DFT results

crystal  case  method  remark  oxygen-17 quadrupolar coupling C_Q [MHz]
non-crystalline In–Ga–Zn oxide with [In]:[Ga]:[Zn] = 1:2:1  O atom (bonded to 1 In and 2 Ga; 3.45 Å from the defect) at an O vacancy holding two H (charge 0; as two H on metals; the missing O was bonded to 1 Ga and 3 Zn; nearest metals Zn at 1.7 Å, Zn at 1.9 Å, Zn at 1.9 Å, Ga at 2.4 Å and In at 3.5 Å)  LAK on r2SCAN geometries  such values missed their lab check; a learned potential made the glass; includes a lasting rearrangement of the glass  6.11